[HSE06] ordered Ge2Sb2S2.5Te2.5 (space group P1, triclinic), Se_S (site 4 of 5), 1 in 10 (remark: doubtful: it includes the strain energy of another functional's geometry): substitution energy = -0.18 eV
[PBEsol] F2Hg (space group Fm-3m, cubic), (110) facet, 15.7 Å film: ionisation energy = 7.37 eV
[r2SCAN+D3(BJ)] Cu2S2Se2V (space group Cmm2, orthorhombic): avg. distance from Se to its 3 NNs = 2.361 Å
[MACE-MPA-0+D3(BJ) (machine-learned potential)] ordered In0.6Ga0.4N (space group Cm, monoclinic), neutral Vac_In (site 3 of 3), 30-atom cell, from the pure elements: E_f = 5.57 eV
[r2SCAN+D3(BJ)] ReSe8W3 (space group Pmm2, orthorhombic), Mo_W (site 3 of 3), 1 in 6: substitution energy = -0.44 eV
[DSH+SOC] Na3Mg2BiO6 (space group C2/m), Rb substituting for Na (site 1 of 2), 1 in 12 (remark: doubtful): calculated largest energy gap near the Fermi level = 5.016 eV
[WC] PbSnS2 (space group Pmmn), (010) surface, 8.8 Å film: ionisation energy = 4.06 eV
[r2SCAN] AsNV2 (space group P63/mmc, hexagonal): calculated energy gap = 0.00 eV
[optB86b-vdW] Al3NiY3Zn2 (space group P-62m, hexagonal), (10-10) facet, 6.0 Å film (remark: doubtful: it includes the strain energy of another functional's geometry): γ_surf = 1.50 J/m²
[rVV10] ordered WVS2.5Se1.5 (space group P3m1, trigonal), Sb_W (site 2 of 2), 1 in 6: cell parameter a = 3.328 Å, unit-cell parameter c = 24.90 Å, avg. dopant–NN distance (6 neighbors) = 2.714 Å, relative change in volume per atom = 2.947 %
[r2SCAN] Cd6SSeTe4 (space group P3m1, trigonal): cell parameter a = 4.510 Å, unit-cell parameter c = 22.09 Å
[r2SCAN] O8PbSn5 (space group P2/m, monoclinic): volume per atom = 16.8 Å^3/atom
[r2SCAN+D3(BJ)] CaK2O4Sn (space group P2/m, monoclinic), S_O (next to 1 Ca and 2 Sn), 1 in 16: substitution energy = 2.47 eV
[PBEsol] PtSc6Te2 (space group P31m, trigonal), neutral Pt_Te, 27-atom cell, from the pure elements: E_f = 0.80 eV
[PET-OMat-S (machine-learned potential)] ordered Cd0.8Hg0.2S0.6Te0.4 (space group Cm, monoclinic): K0 = 44 GPa
[r2SCAN] Mg13Mn (space group C2/m), (010) surface, 8.7 Å film (remark: not the ground state; doubtful): spin polarisation near the Fermi level = -2.61 %